At the HSE06 on r2SCAN geometries level, a Zn atom (bonded to 4 O; 3.51 Å from the defect) at an O vacancy holding one H (charge -1; as H on metal; the missing O was bonded to 1 In and 3 Zn; nearest metals Zn at 1.9 Å, Zn at 2.0 Å, Zn at 2.1 Å, In at 2.6 Å and Zn at 3.1 Å) in amorphous In-Zn oxide (In:Zn = 1:5) (remark: such values missed their lab check; a learned potential made the glass; metals trap two of the electrons, and in HSE06 such forms are almost never as stable as charge +1) shows a ⁶⁷Zn quadrupolar coupling constant C_Q of 19.4 MHz.
At the r2SCAN+rVV10 level, one Ar atom in amorphous GeO2 (at one cell's bottleneck, in a ring of 11 Ge and 11 O atoms, centred 1.79 Å from the nearest atom of the undisturbed glass, closest contact Ar to O 2.65 Å, at the transition state) (remark: a learned potential made the glass) shows a highest harmonic normal-mode frequency of the gas species with the glass network fixed of 220 cm^-1 and a 2nd largest harmonic wavenumber of the guest species with the host immobilized of 170 cm^-1.
At the PBEsol level, polar orthorhombic (Pca21) HfO2 with Sc on 6.25% of the cation sites and compensating vacancies on 1.56% of the O sites ((001) film at +1% biaxial strain, one quasi-random Hf30Sc2O63 cell, uniform polarization reversal through the tetragonal structure) (remark: the same calculation in r2SCAN+rVV10 missed its lab check; the tetragonal structure is distorted; real films switch at far lower fields) shows an intrinsic coercive field for forward switching, from the steepest slope of the energy path of 13.9 MV/cm and an intrinsic E_c from the steepest slope of the path (backward) of 14.3 MV/cm.
According to HSE06 on r2SCAN geometries, an O atom (bonded to 1 In and 2 Ga; 3.04 Å from the defect) at an O vacancy holding two H (charge 0; as two H on metals; the missing O was bonded to 1 In and 2 Ga; nearest metals Ga at 2.0 Å, Ga at 2.2 Å, In at 2.7 Å, In at 3.4 Å and In at 3.6 Å) in amorphous In-Ga-Zn oxide (In:Ga:Zn = 3:1:1) (remark: such values missed their lab check; a learned potential made the glass) has a ¹⁷O NMR quadrupolar coupling parameter C_Q of 5.77 MHz.
At the HISS level, Mg on Zr's site in monoclinic ZrO2 (space group P21/c) (net spin 2 μB at charge +2 and 1 μB at charge +1) (remark: the same atoms are lower as another defect; the carrier changes its orbital on the way; the host also self-traps holes; such barriers missed their lab check, and real ones can be far lower) shows an activation barrier for capture of a hole at charge +1, Marcus model of 0.05 eV.
According to RPBE, ZrB2 (space group P6/mmm) (AlB2-type structure, in tension along [2-1-10], other stresses relaxed) (remark: past the first instability in r2SCAN) has a σ_true (tension, ε = 12.5%) of 43.9 GPa, a σ_true (tension, ε = 15%) of 48.6 GPa, a σ_true (tension, ε = 17.5%) of 51.9 GPa, a σ_true (tension, ε = 20%) of 54.3 GPa, a σ_true (tension, ε = 22.5%) of 55.6 GPa and a σ_true (tension, ε = 25%) of 56.1 GPa.
At the harmonic transition-state theory on rev-vdW-DF2 level, the reaction Ni(CH2CHCH2)(Cp)* → Ni(CH2CHCH2)* + (Cp)* on Al-terminated NiAl(100) (remark: this method missed its lab check on barriers) shows a log10 k_fwd (s⁻¹) at 200 °C of 10.4, a log10 k_fwd (s⁻¹) at 300 °C of 10.9, a log10 k_fwd (s⁻¹) at 400 °C of 11.2, a log10 k_b (s⁻¹ per site, unit coverages) at 300 °C of 0.8 and a log10 of the reactive sticking coefficient at 300 °C of 0.0.
According to HSE06 at r2SCAN's lattice, Zr on Sc's site next to interstitial H in cubic Sc2O3 (space group Ia-3) (charge 0, C1 symmetry, local vibrational mode: the 2nd highest of 3) has a vibrational wavenumber in the harmonic approximation using a cell with 80 sites and a single k point of 1331 cm^-1.
At the HSE06 level, N_O close to the interface of the a-SiO2/a-InGaZnO4 heterostructure, model no. 2 (3.5 Å into the amorphous InGaZnO4 from interface 2) (remark: one site in one model; a metastable level; the glass itself may hold the carrier; includes a wider rearrangement of the stack; this method missed its lab check) shows an E(+3/+2) − E_V, with E_V of amorphous InGaZnO4 of 2.42 eV and an E(+1/0) − E_V, with E_V of amorphous InGaZnO4 of 0.62 eV.
At the LC-ωPBE-D3(BJ)/SMD//B3LYP-D4 level, the aqueous cleavage of the Si-O bond of Si-OH at a bridgehead of the cage Si(OSiH2O)3SiH (a cluster model of SiO2) by water (3 further explicit waters, in pure water, associative path) (remark: this method missed its lab check; in ωB97M-V/SMD it lies below a neighboring minimum, so is no barrier from that side) shows a Gibbs free energy of the first transition state (Si-O bond formation) relative to the separated reactants at 25 °C of 48.7 kJ/mol, a G_rel of the 2nd TS (2 H transfers, T = 25 °C, zero at isolated reactants) of 80.3 kJ/mol and a free energy of the third transition state (2 hydrogen transfers) relative to the isolated reactants at 25 °C of 80.6 kJ/mol.
According to r2SCAN+rVV10//rev-vdW-DF2, the reaction Ir(hfac)(CO)2* + O* → Ir(CF3C(O)CC(CF3)O)(CO)2* + OH* on Ir(111) precovered with 5.0 O per nm² (1.61 nm² cell, hfac: hexafluoroacetylacetonate) (remark: the same calculation in rev-vdW-DF2 missed its lab check on clean surfaces' barriers) has an activation barrier with respect to the separately adsorbed reactants of 1.85 eV.
At the PBEsol level, a kink in the densely packed steps, which alternate between type A and type B, on the (0001) facet of hexagonal Ti (titanium) (space group No. 194) (unreconstructed, from the vicinal (-1 3 -2 18) surface with kinks 7.2 Å apart and terraces 9.0 Å wide, mean of the A and B steps, mean over the Ti atoms with 9 neighbours within 3.41 Å) shows a displacement u_⊥ from the bulk lattice site (normal to the vicinal plane, positive outwards) of -0.02 Å, an average bond length change relative to bulk of -0.2 % and a centre of the occupied d band (ε_d − E_F) of -1.09 eV.
At the PBEsol on HSE06 geometries level, the Ca_Al–H_i center in alpha-aluminium oxide (charge +1, spin 1/2, about C1 symmetry, nucleus: O with 4 Al at 1.87 to 2.24 Å and 1 O at 2.10 Å, with the most spin) shows an a_iso(¹⁷O) of -38.1 MHz, an anisotropic ¹⁷O hyperfine coupling constant b (A∥ = a + 2b) of -71.7 MHz, an eQV_zz/h at the ¹⁷O nucleus of -6.72 MHz and a ∫(ρ↑ − ρ↓) dV over the atom's Voronoi cell of 0.445 electrons.
At the r2SCAN on r2SCAN+rVV10 geometries level, a C atom (bonded to 3 H and C; one of 2 alike) of intact adsorbed ZnEt2 on hydroxylated MgO(111), with 13.1 bridging OH per nm² (coverage 1.09 per nm²) shows an initial-state Bader charge of C (no core hole) of 0.09 e, a Bader charge on core-ionised C, counting the hole's positive charge of -1.06 e, an increase in the adsorbate's Bader electron population with the core hole (an overestimate of the charge transfer) of 0.10 and a spread of initial-state C 1s binding-energy shifts over like sites (maximum minus minimum) of 0.27 eV.
At the rev-vdW-DF2//r2SCAN+rVV10 level, the reaction Cu* + I* + 2 pyridine(g) → Cu vacancy + CuI(py)2(g) (py = pyridine) at a top Cu atom (originally bonded to 3 I) on CuI(110) slab (1.52 nm² cell) (remark: not checked against measurements; includes a rearrangement of the surface; the vacancy's form may be peculiar to r2SCAN+rVV10) shows a total reaction energy per atom removed of 0.83 eV.
At the ωB97M-V/SMD//B3LYP-D4 with no outer waters level, the aqueous species CeF2(OH)(H2O)5⁺ (dodecahedral, singlet) shows a partial charge on Ce from IAO population analysis of 1.38 e, an IAO charge per coordinated F (avg.) of -0.47 e, a mean IAO fragment charge per aquo ligand of 0.17 e, a sum of IAO atomic charges over the OH ligand of -0.29 e and a q_IAO(most positive H) of 0.431 e.
According to r2SCAN, an O atom (neighbours Zn at 1.92 Å (which has 4 O), Zn at 1.95 Å (4 O), Zn at 2.05 Å (3 O), Zn at 2.05 Å (4 O); 3.59 Å from the defect) at an O vacancy holding one H (charge -1; as H on metal; the missing O was bonded to 4 Zn; nearest metals Zn at 1.9 Å, Zn at 2.0 Å, Zn at 2.1 Å, Zn at 2.2 Å and Zn at 3.4 Å) in amorphous gallium zinc oxide with an atomic Ga:Zn ratio of 1:5 (remark: such values missed their lab check; a learned potential made the glass; it may ionize in a larger cell; metals trap two of the electrons, and in HSE06 such forms are almost never as stable as charge +1) has a ¹⁷O NMR quadrupolar coupling parameter C_Q of -2.71 MHz and an electric field gradient asymmetry parameter of 0.56.
At the RPBE//r2SCAN+rVV10 level, the ligand transfer Cl* + Si(CH3)3(NMe2) → NMe2* + SiCl(CH3)3, which hands NMe2 to a top Mg atom (originally bonded to 5 Cl) on MgCl2(10-14) (1.56 nm² cell) (remark: not checked against measurements; includes a rearrangement after desorption) shows a product desorption energy of -1.49 eV.
According to PBEsol on HSE06 geometries, the In_Sn–H_i center in tetragonal rutile tin(IV) oxide (charge +1, spin 1/2, about C1 symmetry) has an integrated spin density summed over all H sites of 0.00 electrons, an integrated spin density summed over all In sites of 0.00 electrons, an integrated spin density summed over all O sites of 1.03 electrons and an integrated spin density summed over all Sn sites of -0.03 electrons.
According to PBEsol on HSE06 geometries, the Ni_C defect in diamond (carbon) (charge -2, spin 1, about C3v symmetry, nucleus: C with 3 C at 1.48 to 1.50 Å and 1 Ni at 1.78 Å, 1.78 Å from the atom with the most spin, mean of 3 alike) has an isotropic ¹³C hyperfine coupling constant of 11.7 MHz, an axial component b of the carbon-13 hyperfine tensor (A∥ = a + 2b) of 11.9 MHz and a ∫(ρ↑ − ρ↓) dV over the atom's Voronoi cell of 0.189 electrons.
At the HSE06 ΔSCF level, an O atom (bonded to 3 Al at 1.74 to 1.88 Å; 2.5 Å from the defect's centre; 2.0 Å into the amorphous Al2O3 from the interface) at an O vacancy (charge +2; 0.1 Å into the amorphous Al2O3 from the interface) in a stack of amorphous HfO2 on amorphous Al2O3 (remark: atoms' shifts narrowly missed their lab check; one small model of the interface; includes a wider rearrangement of the stack; atoms move off their sites; a lower structure may be missing) shows a ΔE_B(O 1s) relative to the same atom in the defect-free system of 0.46 eV.
According to harmonic transition-state theory on rev-vdW-DF2, the reaction CH3CCH* → CH2CCH* + H* on Al/Ru-terminated RuAl(110) (remark: this method missed its lab check on barriers) has a log10 k_fwd (s⁻¹) at 200 °C of 4.9, a log10 k_fwd (s⁻¹) at 300 °C of 6.4, a log10 k_fwd (s⁻¹) at 400 °C of 7.4, a log10 k_b (s⁻¹ per site, unit coverages) at 300 °C of 8.1 and a log10 of the reactive sticking coefficient at 300 °C of 0.0.
At the optB88-vdW//rev-vdW-DF2 level, CH2 adsorbed on Rh(111) precovered with hexafluoroacetylacetonate at 1.3 per nm² (1.57 nm² cell, hfac: hexafluoroacetylacetonate) (remark: the same calculation in rev-vdW-DF2 missed its lab check on clean surfaces) shows a formation energy w.r.t. CH4(g) + H2(g) of 0.73 eV.
According to HSE06 on r2SCAN geometries, an O atom (of a hydroxyl; neighbours Ga at 1.91 Å (which has 4 O), Ga at 1.95 Å (5 O); H at 0.992 Å; 0.99 Å from the defect) at interstitial H (charge +1; as a hydroxyl; nearest metals Ga at 2.3 Å, Ga at 2.5 Å, Ga at 2.6 Å, Ga at 2.7 Å and Ga at 2.9 Å) in amorphous In-Ga oxide (In:Ga = 1:5) (remark: such values missed their lab check; a learned potential made the glass) has a ¹⁷O NMR quadrupolar coupling parameter C_Q of 6.48 MHz and an electric field gradient asymmetry parameter of 0.68.